Simulation summary

compound	space group	system	method	remark	result
Ag1 Ir1 Ru6	P4/mmm, No. 123	neutral Ru on the Ag site (Ru_Ag), 32-atom host supercell	HSEsol	-	density of electronic states g(E) within roughly 0.4 eV on either side of the Fermi level 0.840 states/eV per atom
Ir3 Pt1	I4/mmm, No. 139	neutral Ir vacancy (V_Ir) (site 2 of 2), 32-atom host supercell	r2SCAN+SOC	-	density of electronic states g(E) within roughly 0.4 eV on either side of the Fermi level 1.066 states/eV per atom
Zr2NiAsP	P63/mmc	-	DFT-PBEsol	-	density of electronic states g(E) within roughly 0.4 eV on either side of the Fermi level 0.263 states/eV per atom
ordered HfSe1.5Te0.5	P3m1, No. 156	neutral Hf vacancy (V_Hf) (site 3 of 4), 36-atom host supercell	rMS-RPBEl	-	density of electronic states g(E) within roughly 0.4 eV on either side of the Fermi level 0.125 states/eV per atom
Al6 Cu1 Ru5	C2/m, No. 12	Pb replacing Al (Pb_Al) (next to 6 Al, 2 Cu and 6 Ru), substituted fraction x = 1/12	DFT-PBEsol	-	density of electronic states g(E) within roughly 0.4 eV on either side of the Fermi level 0.514 states/eV per atom
Hf2TiNbSi8	Pm	neutral Si vacancy (site 4 of 8), 24-atom cell	r2SCAN+SOC	-	density of electronic states g(E) within roughly 0.4 eV on either side of the Fermi level 0.285 states/eV per atom
Al1 Mo6	C2/m, No. 12	-	mBEEF	-	density of electronic states g(E) within roughly 0.4 eV on either side of the Fermi level 0.642 states/eV per atom
Al5 Ru6 Ti1	I4/mmm, No. 139	neutral Ru vacancy (V_Ru) (next to 8 Al), 24-atom host supercell	DFT (r2SCAN)	-	density of electronic states g(E) within roughly 0.4 eV on either side of the Fermi level 0.655 states/eV per atom
Ba3 O9 Ta2 Ti1	P-3m1, No. 164	N replacing O (N_O) (next to 2 Ta), substituted fraction x = 1/27	DFT (r2SCAN)	-	density of electronic states g(E) within roughly 0.4 eV on either side of the Fermi level 0.234 states/eV per atom
ordered PtS0.8Se1.2	P-3m1, No. 164	-	rVV10	-	density of electronic states g(E) within roughly 0.4 eV on either side of the Fermi level 0.268 states/eV per atom
C5 Hf6 O1	C2/m, No. 12	-	r2SCAN+SOC	doubtful	density of electronic states g(E) within roughly 0.4 eV on either side of the Fermi level 0.198 states/eV per atom
Cu4 Hf3 Si2	P-62m, No. 189	Ag replacing Cu (Ag_Cu) (12-fold site), substituted fraction x = 1/12	HISS	-	density of electronic states g(E) within roughly 0.4 eV on either side of the Fermi level 0.248 states/eV per atom
Al1 C2 Fe2 Mg1 Ni4	I4/mmm, No. 139	-	hybrid DFT (HSE06)	-	density of electronic states g(E) within roughly 0.4 eV on either side of the Fermi level 0.218 states/eV per atom; highest phonon frequency at q = 0 for the cell used in the calculation 896.7 cm-1; Poisson's ratio ν_H in the Hill approximation 0.278; longitudinal wave velocity of the polycrystalline aggregate 7.485 km s⁻¹; polycrystalline transverse sound velocity 4.153 km s⁻¹; Debye temperature Θ_D from the average sound velocity 632.4 K
Zr2InGa2	P4/mbm	-	DFT-PBEsol	-	density of electronic states g(E) within roughly 0.4 eV on either side of the Fermi level 0.477 states/eV per atom; G_VRH 72.92 GPa; E_VRH 181.0 GPa; elastic constant C11 188.3 GPa; elastic constant C12 83.25 GPa; elastic constant C13 83.16 GPa
Al1 Ca2 Ga4 Zn3	P-4m2, No. 115	neutral native Ca interstitial (Ca_i), 30-atom host supercell	HSEsol	-	density of electronic states g(E) within roughly 0.4 eV on either side of the Fermi level 0.198 states/eV per atom
Mn4PAs3	Pm	-	DFT (r2SCAN)	doubtful	density of electronic states g(E) within roughly 0.4 eV on either side of the Fermi level 0.427 states/eV per atom; near-E_F spin polarization 8.57 %; largest atomic spin magnetic moment 3.741 μB
Co2 P2 Th1	P4/nmm, No. 129	Sb replacing P (Sb_P) (4-fold site), substituted fraction x = 1/12	DFT-PBEsol	-	density of electronic states g(E) within roughly 0.4 eV on either side of the Fermi level 0.434 states/eV per atom; near-E_F spin polarization 1.46 %; total spin moment m_s of the cell 3.44 μB; largest atomic spin magnetic moment 0.696 μB
Sb1 Sc5 Te5	P-1, No. 2	neutral Te vacancy (V_Te) (site 2 of 3), 33-atom host supercell	DFT-PBEsol	-	density of electronic states g(E) within roughly 0.4 eV on either side of the Fermi level 0.473 states/eV per atom
La1 Ni6 Si4	P-6m2, No. 187	In replacing Si (In_Si) (9-fold site), substituted fraction x = 1/12	DFT (LDA)	-	density of electronic states g(E) within roughly 0.4 eV on either side of the Fermi level 0.566 states/eV per atom
N6 Y1 Zr5	C2/m, No. 12	-	hybrid DFT (HSE06)	-	density of electronic states g(E) within roughly 0.4 eV on either side of the Fermi level 0.262 states/eV per atom
kotulskite (PdTe)	P63/mmc	Br substituting for Te, 1 in 24	MS0	doubtful	density of electronic states g(E) within roughly 0.4 eV on either side of the Fermi level 0.436 states/eV per atom
Al3 Cu4 Zn1	Pmma, No. 51	neutral Cu vacancy (V_Cu) (site 1 of 2), 32-atom host supercell	hybrid DFT (HSE06)	-	density of electronic states g(E) within roughly 0.4 eV on either side of the Fermi level 0.169 states/eV per atom
B2 YbIn	-	-	DFT-PBEsol	doubtful: the average over energy may be far from the value at the Fermi level itself, and can even change the other way	density of electronic states g(E) within roughly 0.4 eV on either side of the Fermi level 5.258 states/eV per atom
Hf3 Ir2 Mn1	P4/mmm, No. 123	-	TM	-	density of electronic states g(E) within roughly 0.4 eV on either side of the Fermi level 0.482 states/eV per atom